First-principles data

Calculations on the reaction PH3(g) + H* → PH2* + H2(g) (exchange with a surface group; the two bonds swap partners) at a surface Si atom on H-passivated Si(111) (1.15 nm² cell) with r2SCAN+rVV10 yield a transition-state interatomic distance of the P–Si bond made in the reaction of 2.47 Å, a R(H-H) in the transition-state geometry, new bond of 1.14 Å, a transition-state interatomic distance of the P–H bond broken in the reaction of 1.57 Å, a transition-state interatomic distance of the Si–H bond broken in the reaction of 1.79 Å and a lower bound on the imaginary frequency of the transition state of 1383 cm⁻¹.
Calculations on the reaction PH3(g) → PH2* + H* (dissociative adsorption) at the two atoms of one dimer (bare Si and bare Si) on clean Si(001)-2×1, with one C atom just under the site (2.36 nm² cell) with r2SCAN+rVV10 yield a transition-state interatomic distance of the P–Si bond made in the reaction of 2.29 Å, a transition-state interatomic distance of the H–Si bond made in the reaction of 2.15 Å, a transition-state interatomic distance of the P–H bond broken in the reaction of 1.54 Å and a lower bound on the imaginary frequency of the transition state of 914 cm⁻¹.
Calculations on the reaction PH3(g) → PH2* + H* (dissociative adsorption) at the two atoms of one dimer (bare Si and bare Si) on clean 2×1-reconstructed Si(001) surface with one Ge impurity just beneath the reaction site (2.36 nm² cell) with r2SCAN+rVV10 yield a transition-state interatomic distance of the P–Si bond made in the reaction of 2.28 Å, a transition-state interatomic distance of the H–Si bond made in the reaction of 2.04 Å, a transition-state interatomic distance of the P–H bond broken in the reaction of 1.58 Å and a lower bound on the imaginary frequency of the transition state of 914 cm⁻¹.